La₃Co (Immm, #71) by r2SCAN+rVV10 → magnetic moment 0.00 μB per atom
NiTi2S4 (Fd-3m) by DFT-r2SCAN → magnetic moment 0.00 μB per atom